DFT results

ZrB (zirconium monoboride) (space group R-3m) by DFT (r2SCAN) (remark: the crystal is unstable) -> −ΔE for reaction with Mg(s) 0.19 eV per Mg atom
Zn8Pd4Li (space group I4/mmm) by DFT (r2SCAN) (remark: the crystal is unstable) -> −ΔE for reaction with Mg(s) 0.72 eV per Mg atom
Pr2BiO2 (space group I4/mmm) by DFT (r2SCAN) -> −ΔE for reaction with Mg(s) 0.77 eV per Mg atom, mass of Mg taken up in step 1 relative to initial sample mass 2.3 %
TiZr3N (space group P2_1/m) by DFT (r2SCAN) (remark: the crystal is unstable) -> −ΔE for reaction with Mg(s) 0.48 eV per Mg atom
ZrNi2Al5 (space group I4/mmm) by DFT (r2SCAN) -> −ΔE for reaction with Mg(s) 0.00 eV per Mg atom, mass of Mg taken up in step 1 relative to initial sample mass 0.0 %
CuNi6Ti (space group P4/mmm) by DFT (r2SCAN) (remark: the crystal is unstable) -> −ΔE for reaction with Mg(s) 0.73 eV per Mg atom